Simulation summary

r²SCAN+rVV10 gives dicarbonyl(cyclopentadienyl)cobalt adsorbed on a full inhibitor layer of butanethiol (bound by BuSH → C4H9S* + ½ H2; 6.1 per nm²) on pristine Cu(111) (supercell area of 1.48 nm²) a d_min(Co_molecule–H_inhibitor) of 3.19 angstrom, a height of the precursor Co atom above the topmost heavy atom of the undisturbed layer of 3.4 angstrom and a net QTAIM (Bader) charge of the adsorbed species of 0.00 e.